{"formula": "TlGaO2", "sg": "R32", "xc": "DFT-r2SCAN", "electron density-of-states effective mass [mₑ]": 3.78, "electron effective mass in the lightest direction [mₑ]": 0.45, "heaviest principal electron mass [mₑ]": 4.11, "energy separation to the next conduction band at the CBM [eV]": 1.91, "density of states effective mass of holes mdh [mₑ]": 1.91, "mh* along the lightest direction [mₑ]": 0.70}